Computed values

Within r2SCAN meta-GGA, fluorine incorporated in place of oxygen in an amorphous oxide of In, Ga and Zn in the atomic ratio 1:4:1 (charge -1, as a fluoride ion, with two electrons trapped near it, with F bonded to Zn at 2.02 Å, Zn at 2.05 Å, In at 2.35 Å) (remark: a learned potential made the glass) is found to have a highest harmonic wavenumber of the defect's atoms, with the host held of 337 cm-1 and a Bader charge of that F of -0.82 e.
Within r2SCAN meta-GGA, F_i in a melt-quenched a-InGaZnO₄ model, dT/dt = -3 K/ps during the quench (charge state -1, F⁻ ion bound to In (2.12 Å) and In (2.22 Å)) (remark: a learned potential made the glass) is found to have a highest harmonic wavenumber of the defect's atoms, with the host held of 402 cm-1 and a Bader charge of that F of -0.80 e.
F on O's site in amorphous Ga-Zn oxide (Ga:Zn = 5:1) (charge +1, as a fluoride ion, with F bonded to Ga at 1.91 Å, Ga at 1.92 Å) was studied in r2SCAN meta-GGA (remark: a learned potential made the glass; a lower form of another sort isn't counted), where its highest harmonic wavenumber of the defect's atoms, with the host held equals 533 cm-1 and its Bader charge of that F equals -0.80 e.
Within r2SCAN meta-GGA, F on O's site in amorphous In-Ga-Zn oxide (In:Ga:Zn = 2:1:1) (charge -1, as a fluoride ion, with two electrons trapped near it, with F bonded to Zn at 2.10 Å, In at 2.33 Å, Zn at 2.50 Å) (remark: a learned potential made the glass; in a larger cell the conduction band may take its electrons) is found to have a highest harmonic wavenumber of the defect's atoms, with the host held of 264 cm-1 and a Bader charge of that F of -0.82 e.
Within r2SCAN meta-GGA, Cl on O's site in amorphous In-Ga-Zn oxide (In:Ga:Zn = 1:2:1) (charge +1, as a chloride ion, with Cl bonded to Ga at 2.38 Å, Zn at 2.46 Å) (remark: a learned potential made the glass) is found to have a highest harmonic wavenumber of the defect's atoms, with the host held of 250 cm-1 and a Bader charge of that Cl of -0.65 e.
Within r2SCAN meta-GGA, N on O's site in amorphous In-Zn oxide (In:Zn = 2:1) (charge -1, as a nitride ion, with N bonded to Zn at 2.02 Å, In at 2.11 Å, In at 2.12 Å, In at 2.14 Å) (remark: a learned potential made the glass; in a larger cell the conduction band may take its electrons) is found to have a highest harmonic wavenumber of the defect's atoms, with the host held of 660 cm-1 and a Bader charge of that N of -1.55 e.